Computed values

crystal & symmetry & method & result \\
\hline
LiY6In5 & Cmmm & r²SCAN & EFG tensor eigenvalue V_zz for Li 0.02 ×10²¹ V/m² \\
KTlCdF4 & I4mm & r²SCAN shifted to the HSE06 gap & real part of the refractive index at 589 nm with the electric field perpendicular to c 1.67; c-axis refractive index at 589 nm 1.68 \\
Be9 Hf1 Nb2 & R-3m, #166 & r²SCAN & N_5d(E_F) of Hf in states/(eV·Hf atom) 0.65; N_4d(E_F) of Nb in states/(eV·Nb atom) 0.76 \\
Na4ZnO3 & Cc & r²SCAN & nearest-neighbour Zn–O distance 1.87 Å; nearest-neighbour Na–O distance 2.20 Å \\